DFT results

BEEF-vdW predicts that MnPt2Cu6 (100) (C2/m) (21.0 Å thick) (remark: not the ground state) has a workfunction of 4.48 eV.
GGA-PBEsol gives Fe4PtNi (110) (Pmmm) (4.2 Å thick) a workfunction of 4.93 eV.
r²SCAN predicts that the (001) surface of TiVSn (I4/mmm) (7.1 Å film) has a workfunction of 4.22 eV.
vdW-DF3-opt2 gives Ta5Mo4Pt (110) (P4/mmm) (4.6 Å thick) a workfunction of 4.74 eV.
LDA predicts that Hf3Mn2Ir (101) (P4/mmm) (12.0 Å thick) has a workfunction of 3.38 eV.
GGA-PBEsol predicts that tantalum incorporated on the tungsten sublattice (next to 6 Se) in a sheet of ordered W0.4Mo0.6S0.4Se1.6 (x_Ta = 16.7%) has a workfunction of 5.43 eV.
GGA-PBEsol predicts that a (110)-oriented slab of YScCu (around 12 Å in thickness, indices relative to the ordered structure's axes, outermost Cu exchanged for Pd) has a workfunction of 3.21 eV.
HISS predicts that AuSn2Sb (11-20) (R-3m) (4.2 Å thick) (remark: doubtful) has a workfunction of 4.74 eV.
r2SCAN+rVV10 predicts that In4GeS3 (100) (Pmmn) (8.3 Å thick) has a workfunction of 4.04 eV.
HISS gives AgIn (100) (P2_1/m) (9.7 Å thick) (remark: doubtful) a workfunction of 4.25 eV.
vdW-DF-cx predicts that the (11-20) surface of Ag3Cu (R-3m) (4.2 Å film) has a workfunction of 4.14 eV.
vdW-DF-cx predicts that the (10-11) surface of Rh3Sn4 (R-3m) (10.5 Å film) has a workfunction of 4.14 eV.
HSE gives the (110) surface of Sc4ZrRu5 (P4/mmm) (9.0 Å film) a workfunction of 3.95 eV.
r2SCAN+rVV10 predicts that Ru3GeSi2 (110) (P4/mmm) (8.3 Å thick) has a workfunction of 4.94 eV.
GAM gives the (110) surface of AuAgCuIn3 (C2/m) (4.7 Å film) a workfunction of 4.09 eV.
r²SCAN predicts that YbAg2Si2 (100) (I4/mmm) (6.2 Å thick) has a workfunction of 4.12 eV.
HSE gives the (100) surface of Ta2NbW5 (I4/mmm) (4.5 Å film) a workfunction of 4.72 eV.
GGA-PBEsol predicts that SrCo4Ge6 (001) (I-42m) (4.3 Å thick) has a workfunction of 4.89 eV.
SOGGA gives CaY4Pt5 (101) (P4/mmm) (13.5 Å thick) a workfunction of 3.63 eV.
HISS+SOC gives Nb2W3Mo4 (0001) (P-3m1) (16.6 Å thick) a workfunction of 4.21 eV.
r²SCAN gives the (10-11) surface of Ta5Nb2Ni6 (R-3m) (12.5 Å film) a workfunction of 4.30 eV.
HSE predicts that Y3Pd3Ag2 (10-11) (P6_3/mcm) (8.8 Å thick) has a workfunction of 3.47 eV.
r²SCAN gives Rh (0001) (R-3m) (19.6 Å thick) a workfunction of 5.07 eV. Experiment gives Rh (Fm-3m) a work function of 4.98 eV (thermionic).
HISS gives RhAg3Zn4 (110) (P4/mmm) (6.5 Å thick) a workfunction of 4.50 eV.
SG4 gives La3Pd2CuIn3 (10-10) (P-62m) (13.2 Å thick) a workfunction of 2.62 eV.
r²SCAN gives Te (001) (Pm-3m) (6.5 Å thick) a workfunction of 4.88 eV. Experiment gives Te (A8, P3121) a work function of 4.76 eV (photoelectric).
r²SCAN gives the (111) surface of Y6Al2O (Fm-3m) (21.8 Å film) a workfunction of 3.57 eV.
GGA-PBEsol predicts that the (100) surface of Cu3InSe4 (I-42m) (14.0 Å film) has a workfunction of 5.01 eV.
r²SCAN gives Ca2In3 (100) (Fdd2) (10.8 Å thick) a workfunction of 3.36 eV.
EV93 gives a (110)-oriented slab of CaPtZn3 (approximately 10 Å in thickness, {112}-oriented in the parent tetragonal frame, lanthanum in place of the outermost calcium) a workfunction of 2.75 eV.
r²SCAN predicts that a (10-10)-oriented slab of TaPd3 (film thickness ca. 14 Å, Miller–Bravais indices {10-10} in the hexagonal parent, Ni substitution at the outermost Pd positions) has a workfunction of 4.84 eV.
r²SCAN predicts that a (100) film of CaMn2NP (about 7 Å thick (on the ordered crystal's own axes), with Ni for the outermost Mn) (remark: doubtful) has a workfunction of 3.90 eV.